Relaxed structures from a DFT study of cleavage through a sheet of Ag on Mo sites in the (100) plane of Mo (Im-3m); 2.52 Ag per nm² or 1 per 4 primitive cells of the plane, neutral cell, cut between atomic planes 1.58 Å apart

They can include metastable forms, forms that only their symmetry keeps from distorting, and reference structures, such as a clean host or a free molecule. Many lattices were held, and may come from another functional. Learned potentials proposed many of the starting structures, and made any amorphous part.

A slab (40 Mo atoms), relaxed in r2SCAN with the first 8 atoms held:
40
Lattice="6.3028 0 0 0 6.3028 0 0 0 26.7" pbc="T T F"
Mo 1.576 1.576 12.553
Mo 4.727 1.576 12.553
Mo 1.576 4.727 12.553
Mo 4.727 4.727 12.553
Mo 0 0 14.128
Mo 3.151 0 14.128
Mo 0 3.151 14.128
Mo 3.151 3.151 14.128
Mo 1.576 1.576 6.408
Mo 4.727 1.576 6.408
Mo 1.576 4.727 6.408
Mo 4.727 4.727 6.408
Mo 0 0 7.771
Mo 3.151 0 7.771
Mo 0 3.151 7.771
Mo 3.151 3.151 7.771
Mo 1.576 1.576 9.422
Mo 4.727 1.576 9.422
Mo 1.576 4.727 9.422
Mo 4.727 4.727 9.422
Mo 0 0 10.95
Mo 3.151 0 10.95
Mo 0 3.151 10.95
Mo 3.151 3.151 10.95
Mo 1.576 1.576 15.731
Mo 4.727 1.576 15.731
Mo 1.576 4.727 15.731
Mo 4.727 4.727 15.731
Mo 0 0 17.259
Mo 3.151 0 17.259
Mo 0 3.151 17.259
Mo 3.151 3.151 17.259
Mo 1.576 1.576 18.91
Mo 4.727 1.576 18.91
Mo 1.576 4.727 18.91
Mo 4.727 4.727 18.91
Mo 0 0 20.273
Mo 3.151 0 20.273
Mo 0 3.151 20.273
Mo 3.151 3.151 20.273

A slab (40 Mo atoms), relaxed in r2SCAN with the first 8 atoms held:
40
Lattice="6.3028 0 0 0 6.3028 0 0 0 26.7" pbc="T T F"
Mo 1.576 1.576 12.552
Mo 4.727 1.576 12.552
Mo 1.576 4.727 12.552
Mo 4.727 4.727 12.552
Mo 0 0 14.128
Mo 3.152 0 14.128
Mo 0 3.151 14.128
Mo 3.152 3.151 14.128
Mo 1.403 1.403 6.363
Mo 4.9 1.749 6.363
Mo 4.555 4.554 6.363
Mo 1.749 4.9 6.363
Mo 3.162 0.01 7.793
Mo 3.142 3.141 7.793
Mo 0.01 3.161 7.793
Mo 6.293 6.293 7.793
Mo 1.573 1.573 9.408
Mo 4.73 1.579 9.408
Mo 1.579 4.73 9.408
Mo 4.724 4.724 9.408
Mo 0 0 10.96
Mo 3.152 0 10.96
Mo 0 3.151 10.96
Mo 3.152 3.151 10.96
Mo 1.576 1.576 15.719
Mo 4.727 1.576 15.719
Mo 1.576 4.727 15.719
Mo 4.727 4.727 15.719
Mo 3.155 0.003 17.272
Mo 3.149 3.148 17.272
Mo 0.003 3.154 17.272
Mo 6.3 6.3 17.272
Mo 1.566 1.566 18.887
Mo 4.737 1.586 18.887
Mo 1.586 4.737 18.887
Mo 4.718 4.717 18.887
Mo 3.325 0.173 20.317
Mo 2.979 2.978 20.317
Mo 0.173 3.324 20.317
Mo 6.13 6.13 20.317

A slab (1 Ag and 39 Mo atoms), relaxed in r2SCAN with the first 8 atoms held:
40
Lattice="6.3028 0 0 0 6.3028 0 0 0 26.7" pbc="T T F"
Mo 1.576 1.576 12.553
Mo 4.727 1.576 12.553
Mo 1.576 4.727 12.553
Mo 4.727 4.727 12.553
Mo 0 0 14.128
Mo 3.152 0 14.128
Mo 0 3.151 14.128
Mo 3.152 3.151 14.128
Mo 1.401 1.401 6.364
Mo 4.899 1.744 6.364
Mo 4.554 4.554 6.367
Mo 1.744 4.899 6.364
Mo 3.16 0.007 7.798
Mo 3.139 3.139 7.795
Mo 0.007 3.159 7.798
Mo 6.293 6.293 7.802
Mo 1.573 1.573 9.407
Mo 4.729 1.577 9.408
Mo 1.577 4.729 9.408
Mo 4.723 4.723 9.408
Mo 3.149 3.149 10.958
Mo 6.302 3.149 10.964
Mo 3.149 6.302 10.964
Mo 6.3 6.3 10.97
Mo 1.581 1.58 15.725
Mo 4.726 1.577 15.723
Mo 1.577 4.725 15.723
Mo 4.727 4.726 15.724
Mo 0.001 0.001 17.245
Mo 3.154 0.001 17.248
Mo 0.001 3.153 17.248
Mo 3.152 3.152 17.296
Mo 1.56 1.56 18.896
Mo 4.747 1.561 18.894
Mo 1.561 4.747 18.894
Mo 4.746 4.745 18.896
Mo 3.155 0.008 20.232
Mo 0.008 3.155 20.232
Mo 6.293 6.293 20.235
Ag 3.155 3.155 20.615

A periodic cell of the crystal with a sheet of the guest (AgMo39), relaxed in r2SCAN with its height free:
{"group": "P4/mmm", "cell": {"a": 6.303, "c": 15.77}, "sites": [["Ag", "1d", 0.5, 0.5, 0.5], ["Mo", "1b", 0, 0, 0.5], ["Mo", "2e", 0, 0.5, 0.5], ["Mo", "2g", 0, 0, 0.0999], ["Mo", "2g", 0, 0, 0.2982], ["Mo", "2h", 0.5, 0.5, 0.1007], ["Mo", "2h", 0.5, 0.5, 0.3029], ["Mo", "4i", 0, 0.5, 0.0996], ["Mo", "4i", 0, 0.5, 0.2992], ["Mo", "4j", 0.25, 0.25, 0], ["Mo", "8r", 0.2447, 0.2447, 0.398], ["Mo", "8r", 0.2503, 0.2503, 0.1996]]}
